Calculated properties

We ran GGA-PBEsol on a (110) slab of AlAgLi₂ (#216) (film 11.0 angstroms in thickness) and found that its density of states within about 0.2 eV of the Fermi level is 0.386 states/eV per atom.
When a (11-20) slab of GaBNSb (#156) (film 5.2 angstroms in thickness) is calculated with GGA-PBEsol, the work function is 4.60 eV.
We ran PBE+D3(BJ) on a sheet of Cd3HgCl5Br3 (Cm) (1 layer) and found that its cleavage energy is 0.19 J/m2.
We ran DFT-LDA on a neutral missing silicon atom (v_Si) (site 4 of 4) in SnSi₄C₅ (#156) (supercell size: 30 atoms, reference: pure elements) (remark: doubtful: it includes the strain energy of another functional's geometry) and found that its formation energy is 7.89 eV.